Relaxed structures from a DFT study of the aqueous cleavage of the Zn-Te bond of Zn(OH)(H2O)2-TeH (a cluster model of ZnTe) by HF; 3 further explicit waters

They can include metastable forms and fragments. Learned potentials proposed many of the starting structures.

The reactants' complex (1 F, 13 H, 6 O, 1 Te and 1 Zn atoms, singlet), relaxed in B3LYP-D4 in a continuum of water:
22
pbc="F F F"
O 0.624 -1.208 -0.178
Zn 1.01 0.792 -0.264
O 1.117 1.11 1.755
O -0.793 1.662 -0.648
Te 3.001 1.459 -1.761
F -2.637 0.648 0.697
O 1.874 -1.996 -2.462
O -1.227 0.722 2.864
O -1.978 -1.749 -0.027
H 1.008 -1.636 -0.985
H 1.418 2 1.995
H 0.234 0.969 2.225
H -1.04 1.65 -1.585
H -1.578 1.262 -0.129
H 2.008 2.265 -2.831
H -2.312 -0.86 0.283
H 2.584 -2.648 -2.349
H 2.336 -1.133 -2.509
H -1.83 0.665 2.067
H -1.28 -0.146 3.292
H -2.194 -2.371 0.685
H -0.344 -1.457 -0.135

The products' complex (1 F, 13 H, 6 O, 1 Te and 1 Zn atoms, singlet), relaxed in B3LYP-D4 in a continuum of water:
22
pbc="F F F"
O -3.042 0.91 0.613
Zn -1.303 -0.103 0.444
O -1.066 -0.181 -1.551
O 0.189 1.079 1.135
Te -2.041 3.225 -1.764
F -1.255 -1.775 1.325
O 1.232 -2.612 1.638
O 2.311 -0.395 0.583
O 1.513 -0.495 -2.044
H -3.239 1.273 1.494
H -0.098 -0.317 -1.794
H -1.31 0.718 -1.885
H 1.073 0.638 0.961
H 0.207 1.932 0.666
H -0.72 3.501 -0.777
H 2.025 -1.257 0.995
H 0.278 -2.367 1.525
H 1.357 -3.408 1.1
H 3.205 -0.21 0.91
H 1.913 -0.496 -1.141
H 1.744 -1.354 -2.429
H -2.971 1.693 -0.003

An intermediate (1 F, 13 H, 6 O, 1 Te and 1 Zn atoms, singlet), relaxed in B3LYP-D4 in a continuum of water:
22
pbc="F F F"
O 1.701 -0.171 -1.411
Zn -0.012 -1.308 -1.327
O 0.48 -2.068 0.531
O 1.569 1.672 0.465
Te -0.479 -2.969 -3.233
F -1.402 0.006 -0.91
O -0.756 2.579 -0.725
O -2.196 0.269 1.611
O 0.382 -0.068 2.292
H 1.712 0.557 -0.711
H -0.103 -2.783 0.831
H 0.479 -1.381 1.258
H 0.775 2.132 0.101
H 1.217 1.129 1.207
H 0.988 -3.73 -3.012
H -1.976 0.171 0.651
H -1.029 1.643 -0.889
H -0.599 2.956 -1.603
H -2.561 1.163 1.697
H -0.59 0.126 2.204
H 0.558 -0.192 3.237
H 1.842 0.266 -2.266

The products' complex (1 F, 13 H, 6 O, 1 Te and 1 Zn atoms, singlet), relaxed in B3LYP-D4 in a continuum of water:
22
pbc="F F F"
O -1.728 -1.842 -0.303
Zn -0.234 -0.488 0.479
O 0.175 0.101 -1.549
O 1.101 1.012 1.265
Te 0.104 3.901 -0.547
F 1.184 -1.866 0.508
O -0.897 -1.076 2.448
O -1.719 1.06 0.574
O 2.506 -1.287 -1.643
H -2.473 -1.992 0.302
H 1.053 -0.291 -1.79
H 0.29 1.068 -1.588
H 2.032 0.783 1.11
H 0.96 1.867 0.785
H 0.412 3.271 -2.064
H -2.482 0.878 0.002
H -1.249 -0.337 2.97
H -0.191 -1.46 2.994
H -1.338 1.909 0.234
H 2.095 -1.633 -0.802
H 2.529 -2.04 -2.252
H -2.131 -1.538 -1.133
